Crystal & Space group & Functional & Atomic volume [A^3/atom] \\
\hline
hexagonal ordered Ta₀.₇₅Nb₀.₂₅N & P6̄m2, No. 187 & r2SCAN & 11 \\
Ca8Mn7Si17O48 & P1 & r2SCAN+U & 12 \\
cubic AcTcGe₃ & Pm3̄n, No. 223 & r2SCAN & 21 \\
trigonal Ca₂BeZn₃P₄ & P3̄m1, No. 164 & r2SCAN & 18 \\